First-principles data

At the DFT-PBEsol level, PdAu3Sb6 (P3m1) shows a ΔHf of -0.08 eV atom⁻¹.
According to DFT-PBEsol, NbCo2Fe (P4/mmm) (remark: not the ground state; without LO-TO splitting) has a highest Γ-point phonon frequency of 275 cm-1.
At the DFT-r2SCAN level, Y6N5F (C2/m) (+2% biaxial strain in the (001) plane, other dimensions held) shows a DOS near EF (about ±0.4 eV) of 0.214 states/eV per atom, a total energy per atom referenced to zero strain of 12.33 meV/atom and an average in-plane normal stress (+ tensile, − compressive) of 6.691 GPa.
According to rVV10, NpP (Pm-3m) has a νH of 0.441, an isotropic aggregate VP of 3.203 km s⁻¹, a S-wave velocity of the polycrystalline material of 1.042 km s⁻¹ and an elastic-constant Debye temperature TD of 129.8 K.